| Formula | Symmetry | Theory | Bulk elastic modulus [GPa] |
|---|---|---|---|
| Ba2CrNbO6 | P63/mmc | DFT (r2SCAN) | 149 |
| MnGdTeO6 | C2/c | DFT (r2SCAN) | 148 |
| Hf7SiO16 | P1 | r²SCAN+rVV10 | 190 |
| WRh7Se36Cl24 | P1 | r²SCAN+rVV10 | 17 |